Within DFT-PBEsol, KAgC2N2 (space group R-3m) is found to have a min. optical phonon freq. at Γ (imag. as negative) of 51.98 cm⁻¹, an onset energy of strong light absorption (abs. coeff. 10/μm) of 3.528 eV, an optical reflectivity at a wavelength of 589 nm of 7.492 %, a n at 589 nm of 1.754, an extinction coefficient κ (λ = 589 nm) of 0.000 and a n at 193 nm of 1.933. In the lab, KAgC2N2 (P-31c) shows a refractive index of 1.63 (at 589 nm, along c, 298 K).
In5Ga2ScN8 (space group P3m1) was studied in MACE-MPA-0 (machine-learned potential) (remark: without LO-TO splitting), where its highest-frequency Γ mode without LO–TO splitting equals 621 cm⁻¹.
YCuSn2S4 (space group P2/m) was studied in M11, where its computed band gap equals 4.96 eV.
Within DFT-HSE06, W2MoS4Se2 (space group P-6m2) is found to have a computed lowest direct bandgap of 1.686 eV.
Within HSE06+D3, Ga7AlSe5S3 (space group P3m1) (shear strain of +4.5% between the [1-100] and [11-20] directions) is found to have a computed band gap of 1.92 eV.
Within r2SCAN+rVV10, TiNiPt2AlGa (space group Pmm2) (Pmm2 order with 50% unlike pairs) is found to have an average DOS within approximately ±0.4 eV of the Fermi level of 0.620 states/eV per atom.
CaPbMo2O8 (space group I-4) was studied in DFT-PBEsol (remark: doubtful: two programs disagree under PBEsol), where its extinction coefficient κ (λ = 193 nm) equals 1.102.
Sn2Ge2SeTe3 (space group Pm) was studied in EV93, where its average electron effective mass equals 0.21 mₑ.
B19 WIr (-1.2% [001] uniaxial strain) was studied in PET-OMAD-S (machine-learned potential), where its E_strain equals 3.292 meV/atom and its longitudinal stress in uniaxial tension (+) or compression (−) equals -6.088 GPa.
Ga2Al4N3P3 (space group P3m1) was studied in DFT-HSE06, where its formation energy from the elements equals -0.63 eV atom⁻¹.
Ta3Rh5 (space group Cmmm) (ε_biax = +1.2% in the (010) plane) was studied in DFT-PBEsol, where its average DOS within approximately ±0.2 eV of the Fermi level equals 0.866 states/eV per atom, its E_strain equals 4.926 meV/atom and its avg. in-plane stress (+ = tension) equals 4.283 GPa.
Within DFT-r2SCAN, SrPdBr6 (space group R-3) is found to have a directional harmonic mean hole mass ⟨1/m_h*⟩⁻¹ of 3.940 mₑ, a G_Hill of 8.85 GPa, a polycrystalline Young's modulus (Hill) of 23.68 GPa, an elastic stiffness coefficient c11 of 36.20 GPa and an elastic stiffness coefficient c12 of 15.60 GPa.